Crystal; Space group; Functional; Result
ScAuSrSe3; Cmcm; r²SCAN; "absolute value of eQV_zz/h at the scandium nucleus 10.7 MHz; highest ν_NQR(Sc) 2.29 MHz"
La5ZnPb3; P63/mcm; r²SCAN; "distance between the nearest lanthanum and zinc atoms 3.17 angstrom; distance between the nearest lanthanum and lead atoms 3.30 angstrom; La–La nearest-neighbor distance 3.48 angstrom"
C7H6CuIN4; C2; r2SCAN+rVV10; elastic constant C46 -1.1 GPa
NaCm(SeO4)2; P-1; r2SCAN shifted to the HSE06 gap; "long-wavelength limit of the optical refractive index n_∞ 1.76; electronic dielectric constant 3.09; n(589 nm) 1.78; Δn (long-wavelength limit) 0.052; birefringence value (Δn) at λ = 589 nm 0.054; Abbe number V_d 53"
Y6As2P3Te; C2/m; r²SCAN; bulk modulus K 84 GPa
Pt6Pd6La; Immm; r²SCAN; "EFG tensor eigenvalue V_zz for La 1.51 ×10²¹ V/m²; La quadrupolar asymmetry parameter η_Q 0.14; absolute value of eQV_zz/h at the lanthanum nucleus 7.51 MHz; highest ν_NQR(La) 1.61 MHz"
Ta4SeS; P4mm; r2SCAN+rVV10; "number of 5d electrons per tantalum atom in filled states 4.0; DOS-weighted average of E − E_F over occupied Ta 5d states -2.78 eV; number of 4p electrons per selenium atom in filled states 4.4; DOS-weighted average of E − E_F over occupied Se 4p states -5.21 eV; number of 3p electrons per sulfur atom in filled states 4.4; DOS-weighted average of E − E_F over occupied S 3p states -5.79 eV"
In3BiTe4; Immm; r2SCAN+rVV10; "shear modulus of elasticity 14.3 GPa; modulus of elasticity 38.9 GPa; ν 0.36; theoretical density 7.13 g/cm3; bulk modulus 46.7 GPa; universal anisotropy 0.70"
LiBa2TcH6; P-3m1; r²SCAN; "shear modulus of elasticity 23.5 GPa; modulus of elasticity 58.9 GPa; ν 0.25; theoretical density 4.80 g/cm3; bulk modulus 39.1 GPa; universal anisotropy 1.3"
YNi2As2; P4/nmm; r²SCAN; interband ε_2 averaged over 800–2500 nm 36
V2CaO6; C2/m; r²SCAN; "effective hole mass parallel to a 1.3 m0; hole effective mass along b 6.4 m0; out-of-plane hole effective mass (⊥ ab) 11 m0"
V5O9; P1; r2SCAN+U; "B/G 2.06; longitudinal sound velocity v_L 8.44 km/s; transverse sound velocity 4.58 km/s; Debye velocity 5.11 km/s; Debye temperature T_D 704 K; minimal lattice thermal conductivity (k_min) 2.1 W m⁻¹ K⁻¹"